Calculated properties

[TASK on r²SCAN geometries] β-phase Ga2O3 (C2/m) doped on Ga sites to Hf/(Hf + Ga) = 1.67 at.% (6.3×10²⁰ Hf atoms/cm³), r2SCAN cell dimensions of the dopant-free crystal, periodic neutral dopants on 6-coordinate sites with O ligands, spin-orbit effects excluded (remark: not checked against measurements): E_F relative to the CB edge = 0.765 eV
[r2SCAN] 1.56 at.% P-substituted Ge (Fd-3m, impurity density 6.8×10²⁰ cm⁻³), neutral dopants arranged periodically, fixed undoped r2SCAN cell, without spin-orbit interaction, E_c evaluated at L (remark: not checked against measurements): Fermi level relative to the conduction band minimum in the rigid-band model of the undoped host with the same number of electrons = 0.409 eV, electronic density of states at E_F from the undoped band structure, rigidly filled with the same number of conduction electrons = 4.4e+21 per eV per cm³